DFT results

RPBE ΔSCF on r²SCAN+rVV10 geometries predicts that a surface Ti atom (bonded to 8 Si, and to F of the adsorbate; 0.1 Å above the adsorbate-free surface's top heavy atom) beside reacted SiMe3F (split into C3H9Si (on Si and Ti) and F (on Ti)) on bare C54-TiSi2(001) (coverage 0.64 per nm²) (remark: its lab check passed, but had no case like this; the thin slab distorts; the surface is metastable, as it has a lower form; other products may be lower) has a core-level Ti 2p3/2 binding-energy shift (relative to the substrate's own line) of 1.08 eV.
PBEsol ΔSCF on r²SCAN+rVV10 geometries gives a Ti atom (bonded to 4 N, and to 2 Al of the surface) of intact adsorbed Ti(NMe2)4 on Al(111) (clean surface) (coverage 0.91 per nm²) (remark: not checked against measurements; partly dissociated, with a bond stretched by over 18%; less sure for a transition metal in a compound) a core-level Ti 2p3/2 binding-energy shift (relative to Ti bonded to 4 N in gaseous Ti(NMe2)4, after adding the adsorbate-free surface's work function) of -1.13 eV.
r²SCAN ΔSCF on r²SCAN+rVV10 geometries predicts that a surface Ti atom (bonded to 5 O, and to O of the adsorbate; 0.7 Å below the adsorbate-free surface's top heavy atom) beside intact adsorbed H2O2 on bare anatase TiO2(101) (coverage 0.86 per nm²) (remark: less sure for a transition metal in a compound) has a core-level Ti 2p3/2 binding-energy shift (relative to the substrate's own line) of 0.02 eV, an initial-state part of the Ti 2p3/2 shift (relative to the substrate's own line) of -0.18 eV and a final-state (screening) part of the Ti 2p3/2 shift (relative to the substrate's own line) of 0.20 eV.
PBEsol ΔSCF on r²SCAN+rVV10 geometries predicts that a Ti atom (in C6H18N3Ti; bonded to 3 N, and to 3 N of the surface) of the adsorbed product of the step N-Ti(NEtMe)3* + NH3 → N-Ti(NH2)(NEtMe)2* + HNEtMe (earlier: Ti(NEtMe)4 binds at N-H and loses NEtMe as HNEtMe) on NH-terminated TiN(111) (1 ML of NH on the sites of the next N layer) (coverage 1.08 per nm²) (remark: its lab check passed, but had no case like this; an idealized termination; the product may have lower forms; less sure for a transition metal in a compound) has a core-level Ti 2p3/2 binding-energy shift (relative to the substrate's own line) of 0.84 eV.
PBEsol ΔSCF on r²SCAN+rVV10 geometries gives a Ti atom (in I3Ti; bonded to 3 I, and to O and 2 Ir of the surface) of reacted TiI4 (split into I3Ti (on Ir and O) and I (on Ir)) on Ir(111) with one fcc-bound O atom per four top-layer Ir atoms (2×2 periodicity) (coverage 0.98 per nm²) (remark: not checked against measurements; other products may be lower; less sure for a transition metal in a compound) a core-level Ti 2p3/2 binding-energy shift (relative to Ti bonded to 4 I in gaseous titanium tetraiodide, after adding the adsorbate-free surface's work function) of -2.12 eV.
HSE06 ΔSCF on r²SCAN+rVV10 geometries gives a Ti atom (in C9H21O3Ti; bonded to 3 O, and to Si of the surface) of the adsorbed product of the step Si-H* + Ti(OiPr)4 → Si-Ti(OiPr)3* + iPrOH on hydrogen-passivated Si0.5Ge0.5(100)-2×1 surface (one H on each dimer atom) (coverage 0.82 per nm²) (remark: not checked against measurements; one random arrangement of the alloy; the product may have lower forms; less sure, as electrons probably drifted into a level that the hole pulls down; less sure for a transition metal in a compound) a core-level Ti 2p3/2 binding-energy shift (relative to Ti bonded to 4 O in gaseous Ti(OiPr)4) of -1.59 eV.